Calculated properties

We ran r2SCAN+rVV10 on pyrite-type IrTe2 and found that its density is 10.94 g/cm³, its energy above competing phases is 79 meV/atom, its cohesive energy is 4.46 eV/atom and its states at Fermi level is 0.76 per eV per atom. Experimentally, IrTe2 (P-3m1) has a density of 10.3 g/cm³ (X-ray density).
When H at an interstitial site in Y2SiO4Te (Pbcm) is calculated with the study of a defect (r2SCAN, against HSE06's band edges), the defect's formation energy in mid-gap, under the growth that favours it is 1.85 eV.